| Crystal | Symmetry | Case | Theory | Density of states within about 0.4 eV of the Fermi level [states/eV per atom] |
|---|---|---|---|---|
| NbTiCAs | P-3m1 | carbon-site boron (next to 6 Nb), 1-in-8 replacement | PBEsol | 0.336 |
| MoTaN | P4/nmm | - | r2SCAN-L | 0.287 |